Calculated properties

With DFT (PBE), we obtain for a neutral Al vacancy in AlMoB MAB phase (Cmcm, #63) (30-atom cell, from the pure elements) (remark: doubtful: it includes the strain energy of another functional's geometry) a defect formation energy of 1.31 eV.
With DFT (PBE), we obtain for a neutral Zr-on-Ba antisite in NbZrBa2O6 (Fm-3m, #225) (30-atom cell) a density of states within about 0.4 eV of the Fermi level of 0.293 states/eV per atom.
With r2SCAN meta-GGA, we obtain for the (11-20) surface of NbMoCN (P3m1) (8.8 Å film) (remark: doubtful: it includes the strain energy of another functional's geometry) a surface energy of 2.47 J/m².
With DFT (PBEsol), we obtain for the (11-20) surface of PtAu (P-6m2) (9.7 Å film) a work function of 5.26 eV.
Calculations on CdAg3 (P63/mmc, #194) with DFT (PBE) (remark: doubtful) yield a density of states within about 0.4 eV of the Fermi level of 0.349 states/eV per atom.
Calculations on AlGaInAs3 (Pmm2, #25) with PBEsol+D3(BJ) yield a calculated widest gap near the Fermi level of 0.481 eV and a calculated gap between filled and empty levels of 0.481 eV.
Calculations on the (010) face of AlIn4P4Sb (Cm, #8) (4.2 Å film) with DFT (PBEsol) (remark: doubtful: it includes the strain energy of another functional's geometry) yield a surface energy of 0.55 J/m².
Calculations on In3Ga2AlN6 (Cm) with r2SCAN meta-GGA yield a lattice constant a of 12.31 Å, a lattice constant b of 3.336 Å and a lattice constant c of 7.994 Å.
With PBE+D3, we obtain for Al2CuAg (P4mm, #99) (remark: doubtful) a mean Fermi velocity of 7.880 10⁵ m/s.
With PET-OMAD-S (machine-learned potential), we obtain for the (11-20) face of PTaC2 (R3m, #160) (9.1 Å film) (remark: doubtful: the cells may differ in a second way, such as a distortion that only some of them made, so their differences needn't come from the stated change) a surface energy of 1.77 J/m².
Calculations on the (100) face of TiSrBaO4 (I4mm, #107) (5.9 Å film) with rigid-ion Morse (force field) yield a surface energy of 1.10 J/m².
Calculations on the (100) surface of Tl2AlInSe4 (I-42m) (4.0 Å film) with r2SCAN meta-GGA yield a mean distance to the nearest neighbour of 2.676 Å, a distance between the film's outermost nuclei of 2.489 Å and a shortest distance between two atoms of 2.430 Å.
Calculations on ZrCuSiAs (P4/nmm) with WC (remark: doubtful: it includes the strain energy of another functional's geometry) yield an energy of formation of -0.67 eV per atom.
Calculations on the (110) surface of IrPtAl2 (P4/mmm) (8.2 Å film) with DFT-LDA yield a work function of 5.27 eV.
With DFT (PBE), we obtain for a substitutional vanadium impurity in Ta (Im-3m, #229) (1 in 32) a density of states within about 0.4 eV of the Fermi level of 1.327 states/eV per atom.
With rev-vdW-DF2, we obtain for a Fe-on-Ta substitution in TaWTe4 (P-6m2, #187) (1 in 4) (remark: doubtful) a lattice constant a of 3.576 Å, a lattice constant c of 13.98 Å, a mean distance from the doped site to its 6 nearest neighbours of 2.658 Å and a change in volume per atom of -1.535 %.